1. B1 AlN, under biaxial strain of +1% in the (111) plane: PBE E_strained − E_unstrained 3.575 meV atom⁻¹, average in-plane stress (tensile positive) 6.671 GPa
2. orthorhombic CdHgPBr [#25], ε_[010] = +1.5%, uniaxial: MACE-MPA-0 (machine-learned potential) E_strained − E_unstrained 1.414 meV atom⁻¹, applied uniaxial stress (σ > 0 for tension) 0.988 GPa
3. BiSbSe2Te, atomically thin sheet, isotropic in-plane strain of +0.75%: LDA E_strained − E_unstrained 0.835 meV atom⁻¹, average in-plane stress (tensile positive) 0.623 N/m
4. Sr2MnFeO6 [P4/mmm], -0.75% biaxial strain in the (001) plane: SevenNet-l3i5 (machine-learned potential) E_strained − E_unstrained 0.636 meV atom⁻¹, average in-plane stress (tensile positive) -1.169 GPa
5. trigonal Mg2ZnO3 [#164], under biaxial strain of +2% in the (0001) plane: r²SCAN E_strained − E_unstrained 6.467 meV atom⁻¹, average in-plane stress (tensile positive) 4.447 GPa
6. monoclinic YScIn2N4 [#8], under +1.5% shear between [001] and [010]: r²SCAN E_strained − E_unstrained 1.015 meV atom⁻¹, shear stress component 1.676 GPa
7. orthorhombic ZrMo3S8 [#25], under biaxial strain of +2.4% in the (010) plane: GFN1-xTB (tight binding) (remark: doubtful: it relaxed to a cell whose proportions differ from the given one's by over 8%) E_strained − E_unstrained 11.28 meV atom⁻¹, average in-plane stress (tensile positive) 3.875 GPa
8. monoclinic NiPtAg6Cu8 [#6], under biaxial strain of +2.4% in the (010) plane: EAM (force field) E_strained − E_unstrained 8.683 meV atom⁻¹, average in-plane stress (tensile positive) 4.020 GPa